Computed values

Hg₂SnGeP₄ in I4̄ was studied in DFT-r2SCAN, where its E_f equals -0.01 eV atom⁻¹.
ZnAlAsS in R3m was studied in PET-OMat-S (machine-learned potential), where its E_f equals -0.65 eV atom⁻¹.